First-principles data

Zn₉Mn₃(PO₄)₈ [P1̄] was studied in r²SCAN+U, where its bulk modulus equals 79 GPa.